Calculated properties

trigonal ZrSnSe2S2 [P-3m1, #164]; r2SCAN+rVV10; E_form -1.11 eV per atom
B-Ta2O5; r2SCAN+rVV10; E_form -3.13 eV per atom [lab value: Ta2O5 (phase not stated): formation enthalpy = -2027 kJ/mol]
tetragonal Cd6Nb6O19Se2 [I-42d, #122]; DFT (r2SCAN); E_form -2.27 eV per atom
rhombohedral Mg2Ni3Be [R-3m, #166]; DFT (r2SCAN); E_form -0.22 eV per atom